cerium protactinium sulfide (CePaS3) [Pnma, orthorhombic]; r²SCAN; net magnetization: 0.00 μ_B/atom
rubidium silver chromium chloride (Rb2AgCrCl6) [Fm-3m, cubic]; r2SCAN+U+rVV10; avg. Bader vol. (Rb): 27.4 Å^3; avg. Bader vol. (Ag): 17.5 Å^3; avg. Bader vol. (Cr): 9.2 Å^3; avg. Bader vol. (Cl): 28.3 Å^3
Hf3NiRh2InAl2 [Amm2, orthorhombic]; r²SCAN; B_0: 158 GPa
Y2Pt3GaSi4 [P-4m2]; r²SCAN; Ga 4p orbital occupancy per atom: 2.3; band center ε_4p − E_F of occupied Ga states: -4.97 eV; Si 3p orbital occupancy per atom: 2.9; band center ε_3p − E_F of occupied Si states: -4.41 eV
C14H28CoNa2O20 [P-1, triclinic]; r2SCAN+U+rVV10; avg. spin mag. moment per Co (own + induced): 3 Bohr magnetons
barium silver gold antimonide (BaAgAuSb2) [P4/nmm, tetragonal]; r2SCAN+rVV10; real permittivity ε′ at 633 nm: 7.7; imaginary part of the dielectric function at 633 nm: 14
rubidium europium iridium hydride (RbEuIrH6) [F-43m, cubic]; r2SCAN + spin-orbit coupling; m_L(Eu) with spins along the a direction: -0.018 Bohr magnetons; m_L(Ir) with spins along the a direction: 0.004 Bohr magnetons
silver tin bromide (AgSnBr3) [P2_1/m, monoclinic]; r2SCAN+rVV10; in-plane electron mass: 0.43 mₑ; density of states effective mass for electrons: 0.93 mₑ; N_C (300 K): 2.3e+19 per cm³; ΔE to next CB: 0.02 eV; hole effective mass m_p*: 2.0 mₑ; hole eff. mass (in-plane): 1.6 mₑ
Rb2(O2)F6 [P1]; r²SCAN; density of states effective mass for electrons: 6.4 mₑ; N_C (300 K): 4e+20 per cm³; ΔE to next CB: 0.04 eV; hole effective mass m_p*: 1.8 mₑ; DOS effective mass m*_DOS (holes): 12 mₑ; effective valence band density of states (300 K): 1.1e+21 per cm³
NiIn3Sn [C2/m], 119Sn Mössbauer spectrum; r²SCAN; chemical isomer shift of tin relative to SnO2 or CaSnO3: 2.39 mm/s; quadrupole splitting (QS) at the Sn site: -1.01 mm/s; electric field gradient V_zz at Sn: 11.7 ×10²¹ V/m²; EFG asymmetry parameter η at the Sn site: 0.50
C13H11CuNO4 [Cc, monoclinic]; r2SCAN+rVV10 shifted to the HSE06 gap; static refractive index n(0): 1.88; ε_∞: 3.53; n at 589 nm: 1.96; optical anisotropy Δn in the long-wavelength limit: 0.165; birefringence Δn at 589 nm: 0.210; Abbe number (ν_d): 13
Nb3BAs [Cmcm]; r²SCAN; real permittivity ε′ at 633 nm: 2.3; imaginary part of the dielectric function at 633 nm: 22
Pt2AuIn intermetallic [I4/mmm, tetragonal]; r²SCAN; Pt 5d contribution to N(E_F) in states per eV per Pt atom: 0.25; Au 5d contribution to N(E_F) in states per eV per Au atom: 0.10; In 5s contribution to N(E_F) in states per eV per In atom: 0.058; In 5p contribution to N(E_F) in states per eV per In atom: 0.22
C20H24N2O14Rb2 [P-1, triclinic]; r2SCAN+rVV10; band gap pressure coefficient: -121 meV/GPa; computed band gap volume deformation potential: 2.15 eV; computed hydrostatic deformation potential of the lowest direct gap (dE/d ln V): 1.01 eV; B: 17.8 GPa
BaCaAuN [Cmcm]; HSE06; computed band gap: 0.00 eV
Ag7Au5 intermetallic [Pmm2, orthorhombic]; r²SCAN; lightness (L*): 95; a* value: -8; CIELAB b*: 33; C*_ab: 34